Task: estimate the CCSD(T)//ωB97X-D3(BJ) result for the gas-phase ion-pair formation e⁻ + nBu → nPr⁺ (rearranged) + CH2⁻ + e⁻ (parent molecule: butyl radical) (remark: not checked against measurements).
Answer: thermodynamic threshold energy at 0 K 10.81 eV